splitting of the silicon model compound Si(OH)2F-SiH3 at the Si-Si bond by the HF2⁻ anion in water, with 3 extra explicit water molecules and 1 M etchant, via an associative route / ωB97M-V/C-PCM//B3LYP-D4 (remark: this method missed its lab check; in ωB97M-V/SMD it lies below a neighboring minimum, so is no barrier from that side) / Gibbs free energy of TS3 (H transfer) relative to the separated reactants at 25 °C 38.0 kJ/mol
the aqueous cleavage of the Si-O bond of SiF3-OSi(OH)F2 (a cluster model of SiO2) by F⁻, 3 further explicit waters, etchant at 1 mol/L, associative path / LC-ωPBE-D3(BJ)/SMD//B3LYP-D4 (remark: this method missed its lab check; in ωB97M-V/SMD it lies below a neighboring minimum, so is no barrier from that side) / Gibbs free energy of TS3 (H transfer) relative to the separated reactants at 25 °C -15.0 kJ/mol
Ge-O bond breaking by acid hydrolysis (H3O⁺, aqueous) in the Ge(OH)F2-OGe(OH)3 cluster model of GeO2, with 3 extra explicit water molecules and 1 M etchant, via an associative route / PBE0-D3(BJ)/SMD//B3LYP-D4 (remark: this method missed its lab check; in ωB97M-V/SMD it lies below a neighboring minimum, so is no barrier from that side; probably too high, as the hydronium must stay beside the bond) / Gibbs free energy of TS3 (H transfer) relative to the separated reactants at 25 °C 22.5 kJ/mol
acid-promoted hydrolysis of the Si–C linkage in Si(OH)3–CH2SiH3 (model compound for SiC or SiCO) with aqueous H3O⁺, microsolvated by 3 additional H2O, c(etchant) = 1 mol/L, dissociative path / ωB97M-V/C-PCM//B3LYP-D4 (remark: this method missed its lab check; in ωB97M-V/SMD it lies below a neighboring minimum, so is no barrier from that side; probably too high, as the hydronium must stay beside the bond) / Gibbs free energy of TS3 (H transfer) relative to the separated reactants at 25 °C 131.8 kJ/mol
rupture of the Si–N bond of Si(NHSiH3)2(OH)-NHSiH3 (a molecular model of silicon nitride) by a water molecule aided by the H2PO4⁻ anion under aqueous conditions, with 3 extra explicit water molecules and 1 M etchant, via an associative route / LC-ωPBE-D3(BJ)/SMD//B3LYP-D4 (remark: this method missed its lab check; in ωB97M-V/SMD it lies below a neighboring minimum, so is no barrier from that side) / ΔG‡ for Si-N bond cleavage via TS3 measured from the separated reactants at 25 °C 35.7 kJ/mol
wet-etch step in which H3PO4 in water breaks the Ga-P bond of the GaP cluster model Ga(OH)2(H2O)-PH2, explicit solvation by 3 further H2O, 1 mol dm⁻³ etchant, mechanism in which the metal first coordinates the new ligand / PBE0-D3(BJ)/SMD//B3LYP-D4 (remark: this method missed its lab check; in ωB97M-V/SMD it lies below a neighboring minimum, so is no barrier from that side; includes the metal's uptake of water; the metal may hold too few waters) / ΔG‡ for Ga-P bond cleavage via TS3 measured from the separated reactants at 25 °C -23.9 kJ/mol
wet-etch step in which HCl in water breaks the In-Sb bond of the InSb cluster model In(OH)2(H2O)-SbH2, 3 more waters included explicitly, 1 mol dm⁻³ etchant with its components already associated, metal first takes up the new ligand / r2SCAN-D4/SMD//B3LYP-D4 (remark: this method missed its lab check; the vibrations don't confirm a saddle; includes the metal's uptake of water; the metal may hold too few waters) / ΔG‡ for In-Sb bond cleavage via TS3 measured from the separated reactants at 25 °C 14.5 kJ/mol
aqueous oxidation of the Si-H bond of Si(SiH3)(NH2)(OH)-H (a cluster model of silicon with nitrogen) by H2O2, stepwise oxidation mechanism, 3 additional explicit waters, etchant concentration 1 mol/L / ωB97M-V/C-PCM//B3LYP-D4 (remark: this method missed its lab check; probably too high, as this functional overestimates saddles with a long O-O bond) / Gibbs energy of the third transition state relative to the separated reactants (H-O forms, Si-H breaks, O-O breaks and 2 H transfers, 25 °C) 76.7 kJ/mol
HF2⁻-induced splitting of SiH3-SnH3 (SiGeSn model cluster) at its Si–Sn bond under aqueous conditions, with 3 extra explicit water molecules and 1 M etchant, via an associative route / LC-ωPBE-D3(BJ)/SMD//B3LYP-D4 (remark: this method missed its lab check; in ωB97M-V/SMD it lies below a neighboring minimum, so is no barrier from that side) / ΔG(TS3) vs. separated reactants (Si–F formation, H transfer, 25 °C) 64.9 kJ/mol
aqueous cleavage of the Si-N bond of Si(NH2)2F-NHSiH3 (a cluster model of silicon nitride) by H2O2 (keeping its O-O bond), with 3 extra explicit water molecules and 1 M etchant, via an associative route / ωB97M-V/SMD//B3LYP-D4 (remark: this method missed its lab check; in ωB97M-V/SMD it lies below a neighboring minimum, so is no barrier from that side) / Gibbs free energy change at 25 °C from the separated reactants to the third transition state (2 H transfers) 45.8 kJ/mol / G(TS4) − G(separated reactants) for H transfer at 25 °C -9.8 kJ/mol / Gibbs energy of the sixth transition state relative to the separated reactants (H transfer, 25 °C) -11.0 kJ/mol
aqueous cleavage of the B-N bond of B(OH)2-NHBH2 (a cluster model of boron nitride) by HF, with 3 extra explicit water molecules and 1 M etchant, via an associative route / ωB97M-V/C-PCM//B3LYP-D4 (remark: this method missed its lab check; in ωB97M-V/SMD it lies below a neighboring minimum, so is no barrier from that side) / ΔG‡ for B-N bond cleavage via TS3 measured from the separated reactants at 25 °C 40.0 kJ/mol
B-O bond-breaking step in the etching of borosilicate glass by aqueous HF + H3O⁺ (cluster model B(OH)F-OSi(OH)3), associative mechanism, 3 additional explicit waters, preformed etchant complex at 1 mol/L / ωB97M-V/C-PCM//B3LYP-D4 (remark: this method missed its lab check; no saddle was found, so a constrained structure stands in for it) / ΔG‡ for B-O bond cleavage via TS3 measured from the separated reactants at 25 °C 36.1 kJ/mol
Si–N bond-breaking reaction between HF2⁻ and a cluster mimicking silicon nitride (Si(NHSiH3)(NH2)2-NHSiH3) under aqueous conditions, with 3 extra explicit water molecules and 1 M etchant, via an associative route / PBE0-D3(BJ)/SMD//B3LYP-D4 (remark: this method missed its lab check; in ωB97M-V/SMD it lies below a neighboring minimum, so is no barrier from that side) / Gibbs free energy of TS3 (H transfer) relative to the separated reactants at 25 °C 37.4 kJ/mol
Sn-O bond breaking by F⁻(aq) in SnO2 modeled as a Sn(OH)3-OSn(OH)3 cluster, explicit solvation by 6 further H2O, 1 mol dm⁻³ etchant, mechanism in which the metal first coordinates the new ligand / LC-ωPBE-D3(BJ)/SMD//B3LYP-D4 (remark: this method missed its lab check; no saddle was found, so a constrained structure stands in for it; includes the metal's uptake of water; the metal may hold too few waters; forms with a further bridge, which can be much lower, were left out) / ΔG‡ for Sn-O bond cleavage via TS3 measured from the separated reactants at 25 °C -55.3 kJ/mol
Si–N bond cleavage in Si(OH)3-NHSiH3 (a silicon nitride cluster model) by OH⁻ with N(CH3)4⁺ in aqueous solution, associative mechanism, 3 additional explicit waters, preformed etchant complex at 1 mol/L / PBE0-D3(BJ)/SMD//B3LYP-D4 (remark: this method missed its lab check; in ωB97M-V/SMD it lies below a neighboring minimum, so is no barrier from that side) / Gibbs energy ΔG at 25 °C of transition state 3 (silicon–nitrogen bond cleavage accompanied by hydrogen transfer) referenced to infinitely separated reactants 29.4 kJ/mol
wet-etch step in which H3PO4 in water breaks the W-O bond of the WO3 cluster model WO2(OH)-OWO2OH, explicit solvation by 3 further H2O, 1 mol dm⁻³ etchant, mechanism in which the metal first coordinates the new ligand / ωB97M-V/SMD//B3LYP-D4 (remark: this method missed its lab check; no saddle was found, so a constrained structure stands in for it; in ωB97M-V/SMD it lies below a neighboring minimum, so is no barrier from that side; includes the metal's uptake of water; the metal may hold too few waters; forms with a further bridge, which can be much lower, were left out) / ΔG‡ for W-O bond cleavage via TS3 measured from the separated reactants at 25 °C 8.0 kJ/mol
aqueous cleavage of the Si-Si bond of SiH2(OH)-SiH2PH2 (a cluster model of phosphorus-doped silicon) by HF2⁻, with 3 extra explicit water molecules and 1 M etchant, via an associative route / r2SCAN-D4/SMD//B3LYP-D4 (remark: this method missed its lab check; in ωB97M-V/SMD it lies below a neighboring minimum, so is no barrier from that side) / Gibbs free energy change at 25 °C from the separated reactants to the third transition state (3 H transfers) 34.6 kJ/mol
acid hydrolysis of the Si-O bond in the silicon oxynitride cluster model Si(OSiH3)2(NH2)-OSiH3 by aqueous H3O⁺, with 3 extra explicit water molecules and 1 M etchant, via an associative route / ωB97M-V/SMD//B3LYP-D4 (remark: this method missed its lab check; in ωB97M-V/SMD it lies below a neighboring minimum, so is no barrier from that side) / Gibbs free energy of TS3 (H transfer) relative to the separated reactants at 25 °C 18.5 kJ/mol
the aqueous cleavage of the Si-N bond of SiF3-NHSiH3 (a cluster model of silicon nitride) by acid hydrolysis with H3O⁺, 3 further explicit waters, etchant at 1 mol/L, associative path / PBE0-D3(BJ)/SMD//B3LYP-D4 (remark: this method missed its lab check; no saddle was found, so a constrained structure stands in for it; probably too high, as the hydronium must stay beside the bond) / ΔG‡ for Si-N bond cleavage via TS3 measured from the separated reactants at 25 °C 28.4 kJ/mol
the aqueous cleavage of the Si-O bond of Si(OH)3-OSiH3 (a cluster model of SiO2) by HF with HCl, 3 further explicit waters, etchant at 1 mol/L, its parts already together, associative path / ωB97M-V/C-PCM//B3LYP-D4 (remark: this method missed its lab check; in ωB97M-V/SMD it lies below a neighboring minimum, so is no barrier from that side) / ΔG‡ for Si-O bond cleavage via TS3 measured from the separated reactants at 25 °C 26.9 kJ/mol
aqueous cleavage of the B-N bond of B(NH2)(OH)-NHB(NH2)2 (a cluster model of boron nitride) by HF with H3O⁺, associative mechanism, 3 additional explicit waters, preformed etchant complex at 1 mol/L / LC-ωPBE-D3(BJ)/SMD//B3LYP-D4 (remark: this method missed its lab check; no saddle was found, so a constrained structure stands in for it) / ΔG‡ for B-N bond cleavage via TS3 measured from the separated reactants at 25 °C -9.3 kJ/mol
neutral hydrolysis of the Si-N bond in the silicon oxynitride cluster model Si(OSiH3)3-NHSiH3 in water, pure water, 3 explicit water molecules added, via the associative pathway / ωB97M-V/SMD//B3LYP-D4 (remark: this method missed its lab check; in ωB97M-V/SMD it lies below a neighboring minimum, so is no barrier from that side) / Gibbs free energy of TS3 (H transfer) relative to the separated reactants at 25 °C 78.7 kJ/mol
wet-etch step in which HF in water breaks the Ga-P bond of the GaP cluster model Ga(OH)2(H2O)-PH2, explicit solvation by 4 further H2O, 1 mol dm⁻³ etchant, mechanism in which the metal first coordinates the new ligand / ωB97M-V/SMD//B3LYP-D4 (remark: this method missed its lab check; in ωB97M-V/SMD it lies below a neighboring minimum, so is no barrier from that side; includes the metal's uptake of water; the metal may hold too few waters) / ΔG‡ for Ga-P bond cleavage via TS3 measured from the separated reactants at 25 °C -21.9 kJ/mol
Si–N bond cleavage in the silicon oxynitride cluster model Si(NHSiH3)(OSiH3)(OH)-NHSiH3 by HF2⁻ in aqueous solution, with 3 extra explicit water molecules and 1 M etchant, via an associative route / ωB97M-V/C-PCM//B3LYP-D4 (remark: this method missed its lab check) / ΔG‡ for Si-N bond cleavage via TS3 measured from the separated reactants at 25 °C 16.4 kJ/mol / ΔGPC relative to isolated reactants (T = 25 °C) -26.8 kJ/mol
aqueous cleavage of the Si-O bond of Si(OSi(OH)3)(OH)2-OSi(OH)3 (a cluster model of SiO2) by water, pure water, 3 explicit water molecules added, via the associative pathway / PBE0-D3(BJ)/SMD//B3LYP-D4 (remark: this method missed its lab check; in ωB97M-V/SMD it lies below a neighboring minimum, so is no barrier from that side; a structure keeps a stray imaginary mode) / ΔG‡ for Si-O bond cleavage via TS3 measured from the separated reactants at 25 °C 70.1 kJ/mol
Si-Ge bond breaking by H2O in the water-solvated Si(GeH3)F2-GeH3 cluster model of SiGe, pure water, 3 explicit water molecules added, via the associative pathway / LC-ωPBE-D3(BJ)/SMD//B3LYP-D4 (remark: this method missed its lab check; in ωB97M-V/SMD it lies below a neighboring minimum, so is no barrier from that side) / Gibbs free energy change at 25 °C from the separated reactants to the third transition state (2 H transfers) 52.9 kJ/mol
H3PO4-mediated Si–O bond hydrolysis in Si(OH)3–OSiH3 (SiO2 cluster model) in water, with 3 extra explicit water molecules and 1 M etchant, via an associative route / ωB97M-V/SMD//B3LYP-D4 (remark: this method missed its lab check; in ωB97M-V/SMD it lies below a neighboring minimum, so is no barrier from that side) / Gibbs free energy of TS3 (H transfer) relative to the separated reactants at 25 °C 77.0 kJ/mol / Gibbs free energy of the fourth transition state (Si-O bond cleavage) relative to the separated reactants at 25 °C 82.8 kJ/mol
NH3-promoted Si–N hydrolysis of the silicon nitride model cluster Si(NHSiH3)3-NH2 in water, with 3 extra explicit water molecules and 1 M etchant, via an associative route / PBE0-D3(BJ)/SMD//B3LYP-D4 (remark: this method missed its lab check; in ωB97M-V/SMD it lies below a neighboring minimum, so is no barrier from that side) / ΔG‡ for Si-N bond cleavage via TS3 measured from the separated reactants at 25 °C 11.4 kJ/mol
wet-etch step in which H3PO4 in water breaks the Si-O bond of the SiO2 cluster model SiF3-OSi(OH)2F, with 3 extra explicit water molecules and 1 M etchant, via an associative route / ωB97M-V/C-PCM//B3LYP-D4 (remark: this method missed its lab check; in ωB97M-V/SMD it lies below a neighboring minimum, so is no barrier from that side) / Gibbs free energy of TS3 (H transfer) relative to the separated reactants at 25 °C 29.4 kJ/mol
the aqueous cleavage of the Si-N bond of Si(OH)3-N(SiH3)2 (a cluster model of silicon nitride) by NH2OH (by its O), 3 further explicit waters, etchant at 1 mol/L, associative path / ωB97M-V/C-PCM//B3LYP-D4 (remark: this method missed its lab check; in ωB97M-V/SMD it lies below a neighboring minimum, so is no barrier from that side) / ΔG‡ for Si-N bond cleavage via TS3 measured from the separated reactants at 25 °C 56.7 kJ/mol
aqueous cleavage of the Zn-O bond of Zn(OH)(H2O)2-OIn(OH)2(H2O) (a cluster model of an oxide of In, Ga, Zn or Sn, such as IGZO or ITO) by oxalic acid, explicit solvation by 3 further H2O, 1 mol dm⁻³ etchant, mechanism in which the metal first coordinates the new ligand / ωB97M-V/C-PCM//B3LYP-D4 (remark: this method missed its lab check; no saddle was found, so a constrained structure stands in for it; includes the metal's uptake of water; the metal may hold too few waters; forms with a further bridge, which can be much lower, were left out) / ΔG‡ for Zn-O bond cleavage via TS3 measured from the separated reactants at 25 °C -48.6 kJ/mol
attack of HF(aq) that breaks the Si–N bond of Si(OH)3-NHSiF3 (a cluster representing silicon nitride), with 3 extra explicit water molecules and 1 M etchant, via an associative route / ωB97M-V/SMD//B3LYP-D4 (remark: this method missed its lab check; in ωB97M-V/SMD it lies below a neighboring minimum, so is no barrier from that side) / ΔG‡ for Si-N bond cleavage via TS3 measured from the separated reactants at 25 °C 8.2 kJ/mol